First-principles data

With DFT (LDA), we obtain for Al2GaS3 in C2/m, no. 12 (remark: doubtful: it includes the strain energy of another functional's geometry) an E_mix (ref. GaS and AlS, both C2/m) of -6.656 meV per atom.